Formula, Symmetry, System, Theory, Result
Si2Te3 (silicon telluride), R-3m, -, PBEsol+SOC, N(E) within ~0.2 eV of EF 0.468 states/eV per atom
Ta3NbW2C3, P3m1, -, optB86b-vdW, N(E) within ~0.2 eV of EF 0.352 states/eV per atom
hcp iridium, P63/mmc, -, PBEsol+SOC, N(E) within ~0.2 eV of EF 1.136 states/eV per atom; average electron speed at the Fermi level 5.012 10⁵ m/s
TiAg2In, P4mm, -, DFT-LDA, N(E) within ~0.2 eV of EF 0.743 states/eV per atom; average electron speed at the Fermi level 3.523 10⁵ m/s
Y2ScAg, P4mm, on the lattice of Y2ScZn, DFT-LDA, N(E) within ~0.2 eV of EF 1.412 states/eV per atom; average electron speed at the Fermi level 2.395 10⁵ m/s
ordered NbGe0.25Sn0.75, P-43m, -, DFT (r2SCAN), N(E) within ~0.2 eV of EF 1.174 states/eV per atom
YV2Ga2, I4/mmm, at 15 GPa, r2SCAN+SOC, N(E) within ~0.2 eV of EF 0.832 states/eV per atom
Ta5Nb, P4/mmm, -, DFT (PBEsol), N(E) within ~0.2 eV of EF 1.377 states/eV per atom
MgYAu2Hg2, P-3m1, -, AM05, N(E) within ~0.2 eV of EF 0.465 states/eV per atom
BaPt3Si2, P6/mmm, -, LAK, N(E) within ~0.2 eV of EF 0.484 states/eV per atom
AuCu2Zn, P4/mmm, -, DFT (r2SCAN), N(E) within ~0.2 eV of EF 0.288 states/eV per atom; average electron speed at the Fermi level 9.655 10⁵ m/s; intraband plasma frequency ωp (isotropic average) 8.453 eV; Drude ħω_p (ab-plane component) 8.620 eV; c-axis Drude plasma frequency 8.108 eV; direction-averaged ρλ 7.942 10⁻¹⁶ Ω m²
LuFe2Si2, I4/mmm, -, BLYP, N(E) within ~0.2 eV of EF 0.933 states/eV per atom